Simulation summary

ThNiPH in P4/nmm; r²SCAN; colour CIELAB (L*): 78; colour CIELAB (a*): 2; colour CIELAB (b*): 11; colour CIELAB (C*): 12
C32H34N4O2 in P-1; r2SCAN+rVV10; calculated least direct gap: 0.91 eV